r2SCAN+rVV10 predicts that TlK2CsCl4 in P2/m has an electron effective mass along b of 0.60 m₀, an electron effective mass along a direction 19° from [001] of 0.78 m₀ and an electron mass in a direction 19° away from the perpendicular to the b–c plane of 1.0 m₀.
r²SCAN predicts that RbH2PO3Se in Cm has an electron effective mass along a direction 13° from [001] of 0.35 m₀ and an electron mass transverse to that direction of 0.51 m₀.
r2SCAN+U gives KCr(C2O4)2·2H2O in C2/m an electron effective mass along b of 5.7 m₀, an electron effective mass along [10−1] of 13 m₀ and a me* at 24° from [101] of 17 m₀.
r2SCAN+U predicts that AcMo3B4O12 in R32 has a me* in the ab plane of 8.2 m₀ and a me* along c of 18 m₀.
r2SCAN+rVV10 gives InBa2SbTe5 in Pnma an electron effective mass along b of 0.13 m₀, an electron m* (∥ a) of 0.29 m₀ and a me* along c of 0.47 m₀.
r2SCAN+rVV10 gives C12H18 in R-3 a me* in the ab plane of 3.2 m₀ and a me* along c of 7.2 m₀.
r2SCAN+rVV10 predicts that C8H26Br6O4S4Te in P-1 has an electron m* (∥ a) of 1.3 m₀ and an effective electron mass along a direction 25° from [010] of 25 m₀.
r²SCAN predicts that CsMnO4 in Pnma has an electron m* (∥ a) of 6.7 m₀, an electron effective mass along b of 9.7 m₀ and a me* along c of 12 m₀.
r2SCAN+U gives BaMnF6 in R-3 a me* in the ab plane of 3.9 m₀ and a me* along c of 9.8 m₀.
r2SCAN+rVV10 gives Ga2AsSe4 in P4/nnc a me* in the ab plane of 0.46 m₀ and a me* along c of 0.38 m₀.
r²SCAN predicts that TlMgS2O8 in R-3 has a me* in the ab plane of 1.4 m₀ and a me* along c of 22 m₀.
r²SCAN gives PdCa2F6 in Cmce an electron m* (∥ a) of 27 m₀.
r2SCAN+rVV10 predicts that TcHg2TlCl8 in P-1 has an electron effective mass along [110] of 1.1 m₀, an electron effective mass me* at 4° from the (001) normal of 14 m₀ and a me* at 11° from [1−10] of 27 m₀.
r2SCAN+rVV10 gives Sn2MgTl2S6 in C2/m an electron effective mass along a direction 16° from [001] of 0.35 m₀, an electron mass in a direction 16° away from the perpendicular to the b–c plane of 0.40 m₀ and an electron effective mass along b of 1.0 m₀.
r²SCAN gives MnNa6S4 in P63mc a me* in the ab plane of 0.37 m₀ and a me* along c of 0.38 m₀.
r2SCAN+U+rVV10 gives SnIn2MnCl6 in R-3 a me* in the ab plane of 0.92 m₀ and a me* along c of 0.55 m₀.
r2SCAN+U gives Ni3OF5 in P21 an electron effective mass along b of 18 m₀.
r²SCAN predicts that RuIrF6 in R-3 has a me* in the ab plane of 7.4 m₀ and a me* along c of 8.7 m₀.
r²SCAN gives MgHgS2 in I-42d a me* in the ab plane of 0.22 m₀ and a me* along c of 0.24 m₀.
r²SCAN gives TlC3H2Se in P-1 an effective electron mass along a direction 9° from [010] of 0.29 m₀, a me* at 18° from [1−11] of 1.4 m₀ and an electron mass in a direction 18° away from the perpendicular to the b–c plane of 3.4 m₀.
r2SCAN+U+rVV10 gives MoF4 in Fmmm an electron m* (∥ a) of 4.7 m₀, an electron effective mass along b of 8.4 m₀ and a me* along c of 8.8 m₀.
r2SCAN+rVV10 predicts that C5H8NO3PS in P21/c has an electron m* (∥ a) of 3.3 m₀ and an electron effective mass along b of 38 m₀.
r2SCAN+U predicts that FeMg2AsO6 in R3 has a me* in the ab plane of 4.1 m₀ and a me* along c of 4.8 m₀.
r2SCAN+U predicts that LaNiO4 in P-1 has a conduction-band effective mass 28° off the ac-plane normal of 2.1 m₀, an electron effective mass me* at 8° from the (001) normal of 4.9 m₀ and an electron effective mass at 28° from the a axis of 14 m₀.